Calculated properties

## CoAuZn6 (P-1)
DFT-r2SCAN results
density of states at the Fermi level with spin-orbit coupling: 0.22 per eV per atom

## La2Ga (Immm)
DFT-r2SCAN results
nearest-neighbour spacing d(La–La): 3.16 angstrom
shortest La–Ga bond length: 3.26 angstrom

## Li3Mg2IrO6 (C2/m)
DFT-r2SCAN results
electric field gradient (EFG) Vzz at iridium nuclei: 23.1 ×10²¹ V/m²
Ir-site field-gradient asymmetry parameter: 0.01

## Li2ScIrO6 (P21/c), Mössbauer hyperfine parameters of 193Ir
DFT-r2SCAN results
quadrupole splitting (QS) at the Ir site: 1.92 mm/s
electric field gradient (EFG) Vzz at iridium nuclei: 11.0 ×10²¹ V/m²
Ir-site field-gradient asymmetry parameter: 0.92

## Ta2IrPd (P4/mmm)
DFT-r2SCAN results
modulus of the iridium nuclear quadrupole coupling e²Qq/h: 15.4 MHz
highest NQR transition frequency for Ir: 7.68 MHz

## amorphous ZrO2, interstitial Ni, mean over sites
DFT-HSE06 results
remark: this method missed its lab check; a learned potential made the glass; only 2 of 6 sites gave a value
vertical charge transition level above the VBM, charge +3 to +4: -0.43 eV
vertical (Franck–Condon) +3 → +4 transition level below the CBM: 5.75 eV

## AgCuCdSnSe4 (I-4), gadolinium-for-cadmium substitution
r2SCAN+rVV10 with HSE06 band edges results
remark: 4f levels left out
donor level (0/+) above Ev: 0.61 eV
donor level (0/+) below Ec: 0.01 eV

## LaMnN3 (P-1)
r2SCAN + spin-orbit coupling results
Mn orbital magnetic moment (spin quantization axis along [0.97 −0.07 1]): -0.003 μ_B
Mn orbital magnetic moment (spin quantization axis along [1 −0.97 −0.17]): -0.001 μ_B

## CoNi6Rh2 (C2/m)
r2SCAN + spin-orbit coupling results
μ_orb of Co (spins ∥ [2 0 −3]): 0.088 μ_B
μ_orb of Rh (spins ∥ [2 0 −3]): 0.047 μ_B
μ_orb of Rh (spins ∥ b): 0.045 μ_B

## Mo(110)/Bi2Sn2O7(110) contact
r2SCAN+rVV10 with HSE06 band edges results
remark: this method failed a lab check: a barrier's change between two metals on one substrate
Schottky barrier height for electrons: 0.30 eV

## SrSeO4 (Cmcm), at a temperature of 300 K
DFT-r2SCAN results
wavenumber below which vibrational modes carry 50% of the heat current: 55 cm⁻¹

## Cs8As2Se (Immm)
r2SCAN+rVV10 shifted to the HSE06 gap results
absorption coefficient at 589 nm from direct transitions: 21 per μm

## skutterudite IrP3 (Im-3), sulfur-for-phosphorus substitution
DFT-HSE06 results
acceptor level (−/0) above Ev: 0.16 eV
acceptor level (−/0) below Ec: 0.56 eV

## Mn4CoRu3 (P4/mmm)
r2SCAN + spin-orbit coupling results
anisotropy constant K: 0.24 MJ/m³
E_MAE: 0.032 meV per magnetic atom
magnetic anisotropy field HK: 0.41 T

## Rb2MnSe2 (Ibam)
r2SCAN + spin-orbit coupling results
mL(Mn) with spins along the a direction: 0.016 μ_B
μ_orb of Mn (spins ∥ b): 0.016 μ_B

## AuRuF6 (C2/m)
r2SCAN + spin-orbit coupling results
μ_orb of Ru (spins ∥ [201]): -0.014 μ_B

## ZrSeS (P3m1)
HSE06 + spin-orbit coupling results
undoped thermopower at 600 K with ∇T along a: -26 μV/K

## TiMnNi2Pt2Al2 (P-4m2)
DFT-r2SCAN results
electric field gradient (EFG) Vzz at manganese nuclei: -0.01 ×10²¹ V/m²

## spinel ZnIn2O4, manganese-for-zinc substitution, under the most favorable growth conditions for the defect
r2SCAN with HSE06 band edges results
remark: further charges may be stable; Its formation energy is below zero at every Fermi level, so either the crystal takes up this defect in bulk, or a competing phase that would limit it isn't listed
E_form at the VBM (q = 0): -0.14 eV

## CaNi5 (Imma)
r2SCAN + spin-orbit coupling results
anisotropy constant K: 0.85 MJ/m³
E_MAE: 0.085 meV per magnetic atom
magnetic anisotropy field HK: 5.7 T
κ (magnetic hardness): 2.75
upper limit of the energy product: 28 kJ/m³

## LuNbO4 (C2/m), holes
HSE06 + spin-orbit coupling results
remark: The holes are so heavy that they may hop rather than move in bands, which the calculation assumes
Seebeck coefficient at 600 K and a carrier concentration of 1e+18 cm⁻³: 875 μV/K
Seebeck coefficient at 600 K and a carrier concentration of 1e+19 cm⁻³: 676 μV/K
Seebeck coefficient at 600 K and a carrier concentration of 1e+20 cm⁻³: 478 μV/K
Seebeck coefficient at 600 K and a carrier concentration of 1e+21 cm⁻³: 278 μV/K

## HfH2(112) on top of In2O3(100)
r2SCAN+rVV10 results
interface dipole: -1.43 eV

## Co3Pt (Pmm2)
r2SCAN + spin-orbit coupling results
μ_orb of Pt (spins ∥ b): 0.084 μ_B
platinum orbital moment m_orb for S ∥ c: 0.085 μ_B

## AgBiOS (P4/nmm), positive charge carriers (holes)
r2SCAN + spin-orbit coupling results
remark: The undoped crystal's own electrons and holes change the coefficient by 10 μV/K or more up to 10¹⁸ per cm³ at 600 K and up to 10¹⁹ at 900 K, and the second set's often at heavier doping and lower temperature too. Those values, of which some even have their sign reversed, hang on the gap, and on giving electrons and holes the same relaxation time. r2SCAN usually makes a gap too narrow. HSE06 gives these bands a gap of 1.12 eV
Seebeck coefficient at 900 K and a carrier concentration of 1e+18 cm⁻³: -15 μV/K